Computed values

Calculations on V2Se [C2/m] with r2SCAN meta-GGA yield a net magnetic moment μ of 0.0 μB per atom.

With r²SCAN+U, we obtain for LiMn₂O₁₀P₂ [P1] a magnetization of 0.37 T.

With r²SCAN+rVV10, we obtain for Ag3TaSe2S2 [Cmm2] a VBM-referenced center of mass of the occupied S 3p partial DOS of -3.36 eV.

Calculations on Bi₂Sn₂Y₅ [Cmce] with r²SCAN+rVV10 yield a N(EF) including spin-orbit coupling of 0.60 per eV per atom.

Calculations on BaSrVS4 [P21/m] with r²SCAN+rVV10 yield a valence band effective density of states Nv at 300 K of 2e+20 per cm³, a VB1–VB2 splitting in the spin channel of the VBM of 0.01 eV and a separation of the valence-band edges of the two spin channels of 1.54 eV.

With r2SCAN meta-GGA, we obtain for AlBMo MAB phase a Bader volume averaged over Mo sites of 16.7 Å^3, a Bader volume averaged over Al sites of 8.9 Å^3 and a Bader volume averaged over B sites of 9.0 Å^3.

Calculations on AgSc₂Zn [Pmma] with r2SCAN meta-GGA yield an elastic stiffness C11 of 137 GPa, an elastic stiffness C12 of 63.4 GPa, an elastic stiffness C13 of 49.4 GPa, an elastic stiffness C22 of 115 GPa, an elastic stiffness C23 of 73.1 GPa and an elastic stiffness C33 of 140 GPa.

With r2SCAN meta-GGA, we obtain for Pd₅Sb [Cmmm] a reflectance (λ = 450 nm) of 58 %, a reflectance (λ = 550 nm) of 60 %, a reflectance (λ = 633 nm) of 62 % and a reflectance (λ = 650 nm) of 63 %.